BeAl2Ni3 (space group No. 164) by PBE => density of states within about 0.4 eV of the Fermi energy 0.497 states/eV per atom, shear modulus (VRH average) 58.55 GPa, Hill Young's modulus EH 156.8 GPa, maximum zone-centre vibrational frequency of the computational cell 361.1 cm⁻¹, direction-averaged Drude plasma frequency 7.085 eV, in-plane Drude plasma frequency 7.071 eV
AuGaTe2 (space group No. 156) by PBE => density of states within about 0.4 eV of the Fermi energy 0.317 states/eV per atom
Hf4TiS2Se8 (space group No. 156), neutral vacant Se site (site 3 of 8), simulation box of 45 atoms by r2SCAN+D3(BJ) => density of states within about 0.4 eV of the Fermi energy 0.212 states/eV per atom
Ta2NbSi6 (space group No. 21) by revTPSS => density of states within about 0.4 eV of the Fermi energy 0.307 states/eV per atom
CoNiCu (space group No. 156), Mn replacing Cu, 25% Mn doping by PBEsol => density of states within about 0.4 eV of the Fermi energy 1.083 states/eV per atom, spin polarization near the Fermi level -53.72 %, total spin magnetic moment of the cell 11.93 μB, highest spin magnetic moment among all atomic sites 3.176 μB
CoNiSi4 (space group No. 59), neutral Si on the Co site, simulation box of 24 atoms by PBEsol => density of states within about 0.4 eV of the Fermi energy 0.310 states/eV per atom
Si2CGe (space group No. 115), Al replacing Si (next to 4 C), 12.5% Al doping by TPSS => density of states within about 0.4 eV of the Fermi energy 0.138 states/eV per atom
HfMoN2 (space group No. 187) by rSCAN => density of states within about 0.4 eV of the Fermi energy 0.526 states/eV per atom
Ti2NbTa2C5 (space group No. 12), neutral vacant Ti site, simulation box of 30 atoms by PBE => density of states within about 0.4 eV of the Fermi energy 0.264 states/eV per atom
Ti4Co7Ge6 (space group No. 229), neutral Ge on the Co site (6-fold site), simulation box of 34 atoms by LDA (remark: doubtful) => density of states within about 0.4 eV of the Fermi energy 0.835 states/eV per atom
D023 ZrAl3 (space group I4/mmm), Zn substituting for Al (site 2 of 3), 16.7% Zn by PBEsol => density of states within about 0.4 eV of the Fermi energy 0.309 states/eV per atom
NiAl7 (space group No. 139), Ga replacing Al (next to 12 Al), 14.3% Ga doping by WC => density of states within about 0.4 eV of the Fermi energy 0.348 states/eV per atom
WSiC2 (space group No. 160), B replacing Si, 1 out of 7 by PBEsol => density of states within about 0.4 eV of the Fermi energy 0.362 states/eV per atom
MoN (space group P63/mmc), neutral Mo vacancy (site 1 of 2), 32-atom cell by RPBE => density of states within about 0.4 eV of the Fermi energy 0.410 states/eV per atom
IrCu2Al3 (space group Cmmm), neutral Cu-on-Al antisite (8-fold site), 24-atom cell by LDA => density of states within about 0.4 eV of the Fermi energy 0.245 states/eV per atom
PtSeTe (space group No. 156), neutral Se on the Pt site, simulation box of 27 atoms by vdW-DF-cx => density of states within about 0.4 eV of the Fermi energy 0.326 states/eV per atom